DFT results

| crystal | case | functional | nearest-neighbor distance from adsorbate Ru to surface Ru [Å] | d$_{min}$(N–Ru), adsorbate N to surface Ru [Å] | d$_{min}$(C–Ru), adsorbate C to surface Ru [Å] | d$_{min}$(O–Ru), adsorbate O to surface Ru [Å] | longest intra-adsorbate Ru-N bond length [Å] | longest intra-adsorbate C-N bond length [Å] |
|---|---|---|---|---|---|---|---|---|
| Ru(Me-amd)2(CO)2 adsorbed on Ru(0001) | Me-amd: N,N'-dimethylacetamidinate | rev-vdW-DF2 | 2.71 | 2.14 | 2.06 | 2.15 | 2.28 | 1.48 |